DFT results

With DFT-r2SCAN, we obtain for Pd4Au3Ge (I4/mmm) a mean net atomic charge of Pd from Bader analysis of -0.02 e, a mean net atomic charge of Au from Bader analysis of -0.15 e and a mean net atomic charge of Ge from Bader analysis of 0.52 e.
With DFT-r2SCAN, we obtain for Pt4Cu5Ge (P-1) a partial DOS of Pt 5d states at EF per eV and Pt atom of 0.24, a partial DOS of Cu 3d states at EF per eV and Cu atom of 0.13, a partial DOS of Ge 4s states at EF per eV and Ge atom of 0.070 and a partial DOS of Ge 4p states at EF per eV and Ge atom of 0.27.